Calculated properties

Formula  Space group  Case  Functional  Result
hafnium(II) bromide  No. 194  temperature: 300  r2SCAN+rVV10  lattice thermal conductivity along c at 300 K by the Boltzmann equation in r2SCAN 1.30 W/(m K)
TiAlGe  Cmcm  -  DFT-r2SCAN  highest zone-centre line's slope with pressure 4.50 cm⁻¹ per GPa; highest zone-centre line's Grüneisen parameter 1.39; highest Raman-active line's slope with pressure 4.50 cm⁻¹ per GPa; least Grüneisen parameter of a zone-centre line above 50 cm⁻¹ 1.39; bulk modulus under hydrostatic pressure 116 GPa; highest vibration at Γ, without the longitudinal shift 376 cm⁻¹
NaGe2Br5(20-3)  No. 5  -  r2SCAN+rVV10  surface energy 0.2 J/m2
Ca2CrHf4V2Si3O24  C2  -  DFT-r2SCAN  bulk modulus 109 GPa
Mo2O3(PO4)2  No. 42  temperature: 300  DFT-r2SCAN  lattice thermal conductivity in its best direction at 300 K by the Boltzmann equation in r2SCAN 2.82 W/(m K); mean lattice thermal conductivity with one isotope of each element at 300 K by the Boltzmann equation in r2SCAN 1.85 W/(m K); share of the heat-carrying phonons' scattering that is by four-phonon collisions at 300 K by the Boltzmann equation in r2SCAN 34.8 %; free path beyond which half of the heat is carried at 300 K by the Boltzmann equation in r2SCAN 1.9 nm; lattice thermal conductivity along a at 300 K by the Boltzmann equation in r2SCAN 2.82 W/(m K); lattice thermal conductivity along b at 300 K by the Boltzmann equation in r2SCAN 1.42 W/(m K)
TlScZr2Se6  R-3  -  r2SCAN+rVV10  volume 30 Å³/atom
barium diselenide  No. 15  temperature: 600, bands: hse06, doping: 19  Boltzmann transport at a constant relaxation time (r2SCAN's bands fitted to HSE06's, with spin-orbit coupling)  Seebeck coefficient with 10¹⁹ electrons per cm³ at 600 K from the bands alone -479 μV/K; conductivity mass with 10¹⁹ electrons per cm³ at 600 K 0.30 mₑ; complexity factor with 10¹⁹ electrons per cm³ at 600 K 18.6; peak power factor with electrons at 600 K for 10 fs 99.0 μW/(cm K²); peak power factor with electrons at 600 K for 10 fs along the best axis 234.0 μW/(cm K²); ratio of the best axis's peak power factor with electrons at 600 K to the worst axis's at that doping 293.1
ZnGeN2  Pmc21  -  DFT-r2SCAN  formation energy -0.3 eV/atom
MnCu3  No. 123  -  DFT-PBEsol  phonon-limited resistivity at 300 K along the best direction 17.85 μΩ cm; size of the mean spin polarisation of a current that phonons alone scatter 0.00 %; largest spin polarisation along any direction of a current that phonons alone scatter 0.00 %
BaPbMnTcO6  F-43m  -  SCAN  formation energy -2.0 eV/atom
3R-tantalum disulphide  No. 160  -  DFT-r2SCAN  width of the clear window above the lowest plasmon 0.79 eV; width of the hyperbolic range of photon energy 0.75 eV; chroma C* 8; lightness L* 55; redness a* 3; yellowness b* -8
CaCoRh2O5  Cmcm  -  r2SCAN+U  volume 11 Å³/atom
CdZnI4  No. 110  temperature: 300  Boltzmann equation in r2SCAN+rVV10  mean lattice thermal conductivity at 300 K by the Boltzmann equation in r2SCAN 0.29 W/(m K); lattice thermal conductivity in its worst direction at 300 K by the Boltzmann equation in r2SCAN 0.28 W/(m K); ratio of the best direction's lattice thermal conductivity to the worst's at 300 K by the Boltzmann equation in r2SCAN 1.13; mean width of the phonons, as a share of their frequency, in r2SCAN with dispersion forces at 300 K 3.2 %; share of the lattice thermal conductivity that is tunnelling between modes in r2SCAN with dispersion forces at 300 K 37 %
Fe2Ga5Ge  No. 2  -  DFT-r2SCAN  theoretical band gap 0.0 eV
Rb2PdAs2  Cmcm  -  DFT-HSE06  theoretical least direct gap 1.78 eV
TaV7O  I-4m2  -  DFT-PBEsol  formation energy -0.5 eV/atom